Q: What does PBEsol give for iridium substituting for cobalt in TiCoNiZn in F-43m (1 in every 8 substituted)?
A: The DOS within ~0.4 eV of EF is 0.741 states/eV per atom and the spin polarization P close to the Fermi level is 1.01 %.

Q: What does rev-vdW-DF2 give for Bi substituting for Sb (next to 4 Ca and 8 Sb) in CaSb2 in Fddd (1 in 16) (remark: doubtful)?
A: The DOS within ~0.4 eV of EF is 0.310 states/eV per atom.